First-principles data

MACE-MPA-0 (machine-learned potential) run on Cs1 Rb3 Se6 [Cm, #8] (remark: doubtful: it relaxed to a cell whose proportions differ from the given one's by over 8%) finished: formation energy per atom = -0.83 eV per atom
DFT-PBEsol run on Ag2 Al5 [R3̄m, #166], (112̄0) face, 4.3 Å thick (remark: doubtful: the cells may differ in a second way, such as a distortion that only some of them made, so their differences needn't come from the stated change) finished: average distance from each atom to its closest neighbor = 2.635 Å, vertical distance between the film's topmost and bottommost nuclei = 2.840 Å, smallest interatomic separation = 2.600 Å